At the transition-state theory on ωB97M-V//r2SCAN+rVV10 level, (2,4-dimethylpentadienyl)(ethylcyclopentadienyl)ruthenium adsorbed on a full inhibitor layer of acetic acid (bound by AcOH + OH* → C2H3O2* + H2O; 3.4 per nm²), less one molecule per cell, on amorphous SiO2 with 4.1 OH per nm² (1.45 nm² cell) (remark: not checked against measurements; one patch of a glass that a learned potential made; the slab has a lower form; with estimated vibrations) shows an Arrhenius activation energy of molecular desorption at 250 °C of 0.77 eV, a log10(k_des/s⁻¹) for molecular desorption at 150 °C of 9.7, a log10(k_des/s⁻¹) for molecular desorption at 250 °C of 11.4 and a log10(k_des/s⁻¹) for molecular desorption at 350 °C of 12.6. At the transition-state theory on r2SCAN+rVV10 level, bis(cyclopentadienyl)dimethylhafnium adsorbed on a full inhibitor layer of acetic acid (bound by AcOH + NH2* → C2H3O2* + NH3; 4.3 per nm²) on amorphous Si3N4 with 4.3 NH2 and 4.3 NH per nm² (1.16 nm² cell) (remark: not checked against measurements; one patch of a glass that a learned potential made; the slab has a lower form; with estimated vibrations) shows an Arrhenius activation energy of molecular desorption at 250 °C of 0.74 eV, a log10 of the prefactor of molecular desorption in s⁻¹ at 250 °C of 17.8, a log10(k_des/s⁻¹) for molecular desorption at 150 °C of 8.9, a log10(k_des/s⁻¹) for molecular desorption at 250 °C of 10.6 and a log10(k_des/s⁻¹) for molecular desorption at 350 °C of 11.8.